Calculated properties

| crystal | symmetry | functional | result |
|---|---|---|---|
| Ga2 Mg5 Sn1 | I4/mcm | DFT-r2SCAN | average QTAIM charge of Mg 1.47 e; average QTAIM charge of Ga -2.29 e; average QTAIM charge of Sn -2.80 e |
| Ga1 Na2 O3 Rb1 | Cmcm | DFT-r2SCAN | average QTAIM charge of Rb 0.80 e; average QTAIM charge of Na 0.86 e; average QTAIM charge of Ga 1.82 e; average QTAIM charge of O -1.45 e |
| Ag1 Al3 Ce1 | I4mm | DFT-r2SCAN | average QTAIM charge of Ce 1.39 e; average QTAIM charge of Ag -2.29 e; average QTAIM charge of Al 0.30 e |
| C9H3Cl3N4O5 | P2_1 | r²SCAN+rVV10 | average QTAIM charge of C 0.39 e; average QTAIM charge of H 0.16 e; average QTAIM charge of O -0.53 e; average QTAIM charge of N -0.24 e; average QTAIM charge of Cl -0.12 e |
| Ba1 O3 Te1 | Pnma | DFT-r2SCAN | average QTAIM charge of Ba 1.65 e; average QTAIM charge of Te 2.21 e; average QTAIM charge of O -1.29 e |
| Ba7 P1 S5 | Cmcm | r²SCAN+rVV10 | average QTAIM charge of Ba 1.35 e; average QTAIM charge of P -1.94 e; average QTAIM charge of S -1.48 e |
| Co2 Ir9 Rh1 | P4/mmm | DFT-r2SCAN | average QTAIM charge of Co 0.63 e; average QTAIM charge of Rh 0.18 e; average QTAIM charge of Ir -0.16 e |
| Y1 Zr8 | I4/mmm | DFT-r2SCAN | average QTAIM charge of Y 1.00 e; average QTAIM charge of Zr -0.12 e |
| Nd3 Tl5 | Cmcm | DFT-r2SCAN | average QTAIM charge of Nd 1.39 e; average QTAIM charge of Tl -0.83 e |
| La2 Rh2 Zn15 | R-3m | DFT-r2SCAN | average QTAIM charge of La 1.44 e; average QTAIM charge of Rh -0.69 e; average QTAIM charge of Zn -0.10 e |
| Bi1 La1 S3 | P2_1/c | r²SCAN+rVV10 | average QTAIM charge of La 1.94 e; average QTAIM charge of Bi 1.36 e; average QTAIM charge of S -1.10 e |
| Br3 Cl4 K3 Mn2 | Immm | r²SCAN+U+rVV10 | average QTAIM charge of K 0.88 e; average QTAIM charge of Mn 1.41 e; average QTAIM charge of Br -0.75 e; average QTAIM charge of Cl -0.80 e |